GaSb, point defect Ca_{Ga} / r2SCAN+rVV10 / net atomic charge of Ca from Bader analysis, defect charge state -1: 1.32 e